DFT-r2SCAN run on Ti2MgC (space group R-3m), (11-20) face, 4.6 Å thin film finished: work function = 3.34 eV
DFT-r2SCAN run on CaSb (space group P63/mmc), (10-10) face, 12.3 Å thin film (remark: doubtful: the cells may differ in a second way, such as a distortion that only some of them made, so their differences needn't come from the stated change) finished: work function = 3.12 eV
vdW-DF-C09 run on AuV4SiC2 (space group P-6m2), (11-20) face, 5.8 Å thin film finished: work function = 3.95 eV
HSE12s run on RhPdZnAl (space group P4mm), (110) surface, 10.7 Å film finished: work function = 4.74 eV
DFT-PBEsol run on BiScS2 (space group C2/c), (010) face, 7.3 Å thin film (remark: doubtful) finished: work function = 4.04 eV
vdW-DF-C09 run on LaIrIn4 (space group Pmma), (001) surface, 7.4 Å film finished: work function = 3.18 eV
rev-vdW-DF2 run on GaRu3Ti2 (space group P-3m1), (10-10) face, 7.4 Å thin film finished: work function = 4.37 eV
HISS run on Zr3Ir2PdAl3 (space group P-62m), (10-10) surface, 12.3 Å film finished: work function = 4.00 eV
DFT-HSE06 run on PdV4 (space group Fmmm), (100) face, 7.7 Å thin film finished: work function = 3.81 eV
HSEsol+SOC run on ordered Ba0.5Sr0.5CuSi, film with its surfaces parallel to the (11-20) planes, thickness: approx. 8 Å (remark: doubtful: this k-mesh is coarse for a metal) finished: work function = 3.24 eV
DFT-PBEsol run on Cu3Ni (space group P-6m2), (11-20) face, 6.2 Å thin film finished: work function = 4.62 eV
DFT-PBEsol run on WMo, (100) film, about 8 Å thick, with Nb for the outermost Mo finished: work function = 4.11 eV
DFT-HSE06 run on GaInTe, film with its surfaces parallel to the (11-20) planes, approx. thickness 8 Å, Sc instead of the outermost In (remark: doubtful) finished: work function = 4.72 eV
DFT-HSE06 run on Zr6C3N2 (space group C2/m), (110) surface, 14.1 Å film finished: work function = 2.80 eV
DFT-r2SCAN run on AgAu3Sr2 (space group Cm), (010) face, 7.1 Å thin film finished: work function = 3.44 eV
r2SCAN+rVV10 run on β-H2CoO2, isolated sheet, number of layers: 1 finished: work function = 1.82 eV
r2SCAN+rVV10 run on FeCr4Nb5 (space group P4/mmm), (101) face, 6.0 Å thin film finished: work function = 3.97 eV
DFT-PBEsol run on La3RhAl3Sn2 (space group P-62m), (10-10) surface, 6.4 Å film finished: work function = 3.39 eV
DFT-HSE06 run on SnNiTiS3, isolated sheet finished: work function = 3.94 eV
DFT-PBEsol run on MoRu3Ni2 (space group Amm2), (010) surface, 6.7 Å film finished: work function = 4.43 eV
DFT-PBEsol run on Au4VHf (space group P4/mmm), (110) face, 7.4 Å thin film finished: work function = 4.67 eV
DFT-r2SCAN run on Al7La6 (space group R-3m), (10-11) face, 14.9 Å thin film finished: work function = 2.81 eV
DFT-r2SCAN run on half-Heusler IrZrAs (space group F-43m), (110) face, 17.2 Å thin film finished: work function = 3.87 eV
DFT-r2SCAN run on SrAgIn2Sn (space group I4mm), (100) surface, 6.9 Å film finished: work function = 3.81 eV
DFT-PBEsol run on orthorhombic perovskite FeNaF3, (100) face, 11.3 Å thin film finished: work function = 3.71 eV
DFT-HSE06 run on L12 Pd3Y, (111) face, 7.0 Å thin film finished: work function = 4.01 eV
vdW-DF3-opt1 run on CoTi2S4 (space group C2/m), (010) surface, 6.6 Å film finished: work function = 5.03 eV
DFT-PBEsol run on Al4CoIr5, film with its surfaces parallel to the (110) planes, approx. thickness 8 Å, Ni instead of the outermost Co finished: work function = 5.08 eV
DFT-r2SCAN run on W2Ti (space group I4/mmm), (001) face, 19.0 Å thin film finished: work function = 4.00 eV
DFT-PBEsol run on Y2Rh2Zn (space group C2/c), (100) surface, 9.5 Å film finished: work function = 3.33 eV
optPBE-vdW run on Zn2Pt3Ti2 (space group R-3m), (0001) face, 6.6 Å thin film finished: work function = 4.60 eV
DFT-PBEsol run on HfMgAs2 (space group R3m), (11-20) face, 7.6 Å thin film finished: work function = 4.33 eV